DFT results

Q: What does HSE06 on r2SCAN geometries give for the 30 In atoms in amorphous In-Ga-Zn oxide (In:Ga:Zn = 5:1:6) (defect-free, quenched sample 6) (remark: such values missed their lab check, which had only other elements; a learned potential made the glass)?
A: The mean size of the quadrupole coupling C_Q of ¹¹⁵In (over all) is 203 MHz, the mean size of the quadrupole coupling C_Q of ¹¹⁵In (over the 17 bonded to 5 O) is 222 MHz and the mean size of the quadrupole coupling C_Q of ¹¹⁵In (over the 13 bonded to 6 O) is 177 MHz.

Task: estimate the PBEsol at r2SCAN's lattice result for B on C's site next to Cl on C's site in 4H-SiC (P63mc) (4H polytype, charge -2, C1 symmetry).
Answer: mean distance from B to 4 Si neighbours (for the defect's B) 1.898 Å

Task: estimate the r2SCAN result for interstitial H in amorphous Al-Sn-Zn oxide (Al:Sn:Zn = 1:2:4) (remark: a learned potential made the glass; not checked against measurements; the RPA puts such levels lower in energy).
Answer: standard deviation over sites of the transition level (+1/-1, counting only the hydride at -1) 0.25 eV

Task: estimate the r2SCAN result for the (B<sub>Ga</sub>–Ca<sub>Ga</sub>) defect complex in wurtzite GaN (charge 0, Cs symmetry, local vibrational mode: the 8th highest of 9, in a phonon gap) (remark: its lab check passed, but had no case like this).
Answer: harmonic wavenumber 439 cm-1 and harmonic wavenumber (¹⁰B in place of ¹¹B at the defect's B) 443 cm-1

Q: What does HISS give for Al<sub>i</sub> in corundum (Al<sub>2</sub>O<sub>3</sub>) (M<sub>tot</sub> = 0 μ_B at q = +1, M<sub>tot</sub> = 1 μ_B at q = 0, metastable state at q = +1) (remark: a lower electronic state was found; such values missed their lab check)?
A: The relaxation energy (charge +1, from the geometry of charge 0) is 2.68 eV, the Huang Rhys factor (charge +1, from the geometry of charge 0) is 47, the effective phonon energy (charge +1, along the +1/0 configuration coordinate) is 53 meV, the effective phonon energy (charge 0, along the +1/0 configuration coordinate) is 54 meV and the emission width at 0 K (hole capture at charge 0) is 0.76 eV.

Q: What does r2SCAN on HSE06 geometries give for the (La<sub>Zr</sub>–Ta<sub>Hf</sub>) defect complex in ordered Hf<sub>0.5</sub>Zr<sub>0.5</sub>O<sub>2</sub> (Pc) (polar orthorhombic, layer-by-layer Hf/Zr ordering on (001), defect charge +1, total spin 1/2, defect point group ≈ C1) (remark: a lower, rearranged state exists)?
A: The net spin on all the Hf atoms is -0.01 electrons, the net spin on all the La atoms is 0.03 electrons, the net spin on all the O atoms is 0.99 electrons, the net spin on all the Ta atoms is 0.00 electrons and the net spin on all the Zr atoms is -0.02 electrons.

Q: What does HSE06 give for the (Au<sub>Si</sub>–Ga<sub>Si</sub>) defect complex in diamond cubic Si (Fd-3m) (charge 0, spin 1, about C3v symmetry, nucleus: Si with 4 Si at 2.35 to 2.36 Å, 7.72 Å from the atom with the most spin, mean of 6 alike) (remark: the ground state is unsure; the isotropic part lacks core polarization)?
A: The isotropic ²⁹Si hyperfine coupling a is -3.02 MHz and the axial ²⁹Si hyperfine coupling b (A∥ = a + 2b) is -0.95 MHz.

Task: estimate the r2SCAN molecular dynamics result for one impact of a neutral 25 eV Xe atom on clean W(110) surface (0 K slab, normal-incidence trajectory whose line lies 0.87 Å from one W at the top and 0.84 Å from another W 2.1 Å under the top) (remark: one trajectory, not a mean).
Answer: kinetic energy of the atoms that stay (at the run's end, after 430 fs) 3.58 eV, gain in potential energy (at the run's end, after 430 fs) 6.20 eV and energy carried off by the damping that stands for the surrounding solid (at the run's end, after 430 fs) 10.11 eV

Task: estimate the r2SCAN result for an O atom (bonded to 3 Ga at 1.86 to 1.91 Å) in Ga<sub>2</sub>O<sub>3</sub> (amorphous) (pristine structure from quench run 7) (remark: such values missed their lab check; a learned potential made the glass).
Answer: quadrupole coupling C_Q of ¹⁷O 7.47 MHz and field-gradient asymmetry η 0.06

Q: What does r2SCAN+rVV10//rev-vdW-DF2 give for Al(CH3)3 adsorbed on Al/Ir-terminated IrAl(110) precovered with 7.8 CH3 per nm² (1.02 nm² cell) (remark: a rough estimate, and no saddle; the path's top lies elsewhere)?
A: The energy to press the molecule through the layer, relative to the gas is 1.42 eV.

Task: estimate the r2SCAN result for As substituting for Si at the coincidence interface of tetragonal MoSi<sub>2</sub>(110) with TiN(001) (1 solute per 1.06 nm², 6:12 surface unit cell match, twist angle 1.7°, TiN strain 2.7% and -3.8%) (remark: not checked against measurements; an idealized interface, with no sites tried inside the TiN).
Answer: free-surface segregation energy from a substitutional site in bulk MoSi2 (negative if bound) (solute on the TiN fracture surface) 0.30 eV

Task: estimate the r2SCAN result for vacancy-mediated Os diffusion in TaC (Fm-3m) (occupying the C lattice site, associated with a missing C atom).
Answer: Bader charge of Os (in the lowest state) -1.52 e, magnetic moment of Os (in the lowest state) 0 μB, relaxation volume (in the lowest state) 14.0 Å³ and shortest Os-Ta distance (in the lowest state) 2.42 Å

Task: estimate the LAK on r2SCAN geometries result for a Zn atom (bonded to 3 O; to 4 O without the defect; 2.29 Å from the defect) at an O vacancy holding one H (charge -1; as H on metal; the missing O was bonded to 4 Zn; nearest metals Zn at 1.7 Å, Zn at 2.0 Å, Zn at 2.3 Å, Zn at 2.7 Å and Zn at 3.3 Å) in amorphous Ga-Zn oxide (Ga:Zn = 1:2) (remark: such values missed their lab check; a learned potential made the glass; it may ionize in a larger cell; metals trap two of the electrons, and in HSE06 such forms are almost never as stable as charge +1; includes a lasting rearrangement of the glass).
Answer: quadrupole coupling C_Q of ⁶⁷Zn 46.2 MHz

Q: What does r2SCAN give for P migration by the interstitial mechanism in MoSi2 (I4/mmm) (on the way P takes a site of Si and pushes that atom out, at the highest saddle for diffusion along [001], P next to 2 Si and 4 Mo, host Si displaced off the lattice sites)?
A: The Bader charge of P is -1.49 e and the Bader volume of P is 15.6 Å³.

Task: estimate the PBEsol ΔSCF on r2SCAN+rVV10 geometries result for a C atom (in a molecule with no bond to the surface; bonded to 2 H and 2 C) of intact adsorbed Si(nPr)(OMe)3 on β-Si<sub>3</sub>N<sub>4</sub>(0001) (6.0 NH<sub>2</sub>/nm², 6.0 NH/nm²) (0.67 nm⁻² coverage) (remark: its lab check passed, but had no case like this).
Answer: core-level C 1s binding energy (from the vacuum level of the adsorbate-free surface, calibrated to one measured line) 289.79 eV

Task: estimate the transition-state theory on r2SCAN+rVV10 result for Ni_1 on clean TiC(100) (remark: this method missed its lab check on barriers; only a scale, as the barrier is under 3 kT).
Answer: rate per path of hopping in the easiest direction (400 °C) 3e+11 s⁻¹

Q: What does optB88-vdW//rev-vdW-DF2 give for the reaction Al(CH3CH(CH2)CH3)I2* → AlI2* + CH3CH(CH2)CH3* on Al/Cu-terminated θ-CuAl2(101) (remark: the same calculation in rev-vdW-DF2 missed its lab check)?
A: The activation barrier from the adsorbed reactant is 0.71 eV and the energy of the transition state relative to the gas-phase reactant is -1.28 eV.

Task: estimate the r2SCAN result for an In atom (with a share of the trapped electrons; neighbours O at 2.17, 2.17, 2.21 and 2.22 Å; nearest metal In at 2.96 Å; 1.8 Å from the defect) at an O vacancy holding one H (charge -1; as H on metal; the missing O was bonded to 3 In; nearest metals In at 1.8 Å, In at 2.2 Å, In at 2.2 Å, In at 2.9 Å and In at 3.6 Å) in amorphous In-Ga-Zn oxide (In:Ga:Zn = 10:1:1) (remark: such values missed their lab check, which had only other elements; a learned potential made the glass; it may ionize in a larger cell; metals trap two of the electrons, and in HSE06 such forms are almost never as stable as charge +1).
Answer: quadrupole coupling C_Q of ¹¹⁵In 249 MHz and field-gradient asymmetry η 0.65

Task: estimate the r2SCAN result for Fe<sub>Y</sub> in cubic Y<sub>2</sub>O<sub>3</sub> (on Y bonded to 6 O at 2.28 Å on average, magnetization 4 μB per cell at charge -1 and 3 μB per cell at charge -2, not the lowest-energy form at charge -1) (remark: a real capture probably passes through an excited state; such barriers missed their lab check, and real ones can be far lower).
Answer: classical capture barrier from the configuration-coordinate curves (electron capture at charge -1) 0.12 eV

Q: What does HSE06 give for the (F<sub>O</sub>–N<sub>O</sub>) defect complex in ZrSiO<sub>4</sub> (I4<sub>1</sub>/amd) (charge -1, spin 1/2, about Cs symmetry, nucleus: O with 1 Si at 1.61 Å and 2 Zr at 2.19 to 2.21 Å, 2.21 Å from the atom with the most spin, mean of 2 alike) (remark: this charge is never the stable one)?
A: The isotropic ¹⁷O hyperfine coupling a is 6.01 MHz, the axial ¹⁷O hyperfine coupling b (A∥ = a + 2b) is -1.88 MHz, the net spin on the atom (in its Voronoi cell) is 0.041 electrons, the net s spin on the atom (in its PAW sphere) is -0.001 electrons and the net p spin on the atom (in its PAW sphere) is 0.002 electrons.

Task: estimate the transition-state theory on r2SCAN+rVV10 result for the reaction Ge-Se + HF → Ge-F + H-Se of one molecule with one Ge-Se bond in amorphous phase of GeSe<sub>2</sub> (one site picked for a low-lying product, d(Ge–Se) = 2.4 Å, ∠Ge–Se–Ge = 79°, attacked Ge bound to 4 Se, leaving Se to 2 Ge) (remark: not checked against measurements; a learned potential made the glass; may be several orders of magnitude too high; the highest of 2 saddles; no tunnelling or back reaction).
Answer: log10 of the rate constant in s⁻¹ (once the molecule is beside the bond, 25 °C) -6.0 and log10 of the rate per bond in s⁻¹ (in equilibrium with the gas at 1 bar, 25 °C) -6.4

Task: estimate the harmonic transition-state theory on r2SCAN+rVV10//rev-vdW-DF2 result for the reaction AlH(N(CH3)2)2* → Al(N(CH3)2)2* + H* on Al-terminated D023-ZrAl3(110) (remark: the same calculation in rev-vdW-DF2 missed its lab check on barriers).
Answer: log10 of the forward rate constant in s⁻¹ (200 °C) 9.3, log10 of the forward rate constant in s⁻¹ (300 °C) 10.1, log10 of the forward rate constant in s⁻¹ (400 °C) 10.7, log10 of the backward rate constant in s⁻¹ (300 °C, per site at unit coverages) 11.4 and log10 of the reaction probability per collision from the gas (300 °C) 0.0

Task: estimate the PBE0-D3(BJ) on r2SCAN+rVV10 geometries result for one Cl2 molecule in amorphous phase of TiSi<sub>2</sub>O<sub>6</sub> (energetically preferred site in one glass model, centered 2.89 Å from the nearest atom of the unperturbed network, closest approach Cl–O at 2.83 Å) (remark: not checked against measurements; a learned potential made the glass; for the intact gas, which may also react with the glass).
Answer: solution energy (from the free gas, negative if bound) -0.58 eV

Q: What does HSE06 give for Cu on Ti's site in rutile TiO2 (P42/mnm) (net spin 4 μB at charge +1 and 3 μB at charge 0) (remark: the same atoms are lower as another defect; depends on the cell's size; from an extrapolated curve; such values missed their lab check)?
A: The relaxation energy (charge +1, from the geometry of charge 0) is 1.14 eV and the Huang Rhys factor (charge +1, from the geometry of charge 0) is 35.